According to HSE06 hybrid DFT, the Bi(Hf) defect in HfTe5 (space group Cmcm) (1 of 6 replaced) (remark: doubtful: it includes the strain energy of another functional's geometry) has a ΔE_sub of 3.7 eV.
At the DFT (PBEsol) level, the B(C) defect in AcCN2F (space group P2_1/m) (1 of 6 replaced) shows a ΔE_sub of 1.1 eV.
At the r2SCAN meta-GGA level, Cd substituting for In (site 2 of 3) in In3Ga3AlSb7 (space group Cm) (1 in 9) shows a ΔE_sub of 0.5 eV.
According to rev-vdW-DF2, Si substituting for C in Zr3AlC2 MAX phase (space group P63/mmc) (1 in 16) (remark: doubtful: it includes the strain energy of another functional's geometry) has a ΔE_sub of 2.7 eV.
According to vdW-DF3-opt2, the Ti(Zr) defect (7-fold site) in Zr5Ge4 (space group P6_3/mcm) (1 of 20 replaced) (remark: doubtful: it includes the strain energy of another functional's geometry) has a ΔE_sub of 0.6 eV.
At the DFT-LDA level, Bi substituting for Te (site 4 of 4) in HgZn3Te4 (space group R3m) (1 in 16) (remark: doubtful: it includes the strain energy of another functional's geometry) shows a ΔE_sub of 1.6 eV.
At the r2SCAN meta-GGA level, the Na(Cu) defect in rhombohedral LaCuO3 (1 of 8 replaced) shows a ΔE_sub of 0.0 eV.
According to DFT (PBEsol), the Sb(P) defect in BeGePAs (space group Cc) (1 of 8 replaced) has a ΔE_sub of 1.1 eV.
According to r²SCAN+rVV10, the Ag(Ir) defect in La2MnIr3 (space group R-3m) (1 of 12 replaced) (remark: doubtful: it includes the strain energy of another functional's geometry) has a ΔE_sub of 1.2 eV.
According to mBEEF, Hf substituting for Nb in Nb4Mo5 (space group I4/mmm) (1 in 12) (remark: doubtful: it includes the strain energy of another functional's geometry) has a ΔE_sub of 0.2 eV.
According to DFT (PBEsol), the Br(Se) defect (6-fold site) in Ba3MgY3Se8 (space group R-3m) (1 of 16 replaced) (remark: doubtful) has a ΔE_sub of 0.9 eV.
According to DFT (PBEsol), the Zn(Cu) defect (10-fold site) in Ir2Cu3Al5 (space group C2/m) (1 of 12 replaced) has a ΔE_sub of 0.2 eV.
At the r2SCAN meta-GGA level, the Ti(Mn) defect (12-fold site) in Mn23C6 (space group Fm-3m) (1 of 23 replaced) (remark: doubtful) shows a ΔE_sub of -0.5 eV.
According to r2SCAN meta-GGA, the In(Ge) defect in ZrCuGe (space group I4/mmm) (1 of 10 replaced) has a ΔE_sub of 1.6 eV.
At the SevenNet-l3i5 (machine-learned potential) level, the Hg(Bi) defect in Bi4Si3O12 (space group I-43d) (1 of 8 replaced) shows a ΔE_sub of 4.2 eV.
According to r2SCAN meta-GGA, the Ti(Nb) defect (14-fold site) in Ta2Nb2W7Mo (space group P3m1) (1 of 6 replaced) has a ΔE_sub of 0.1 eV.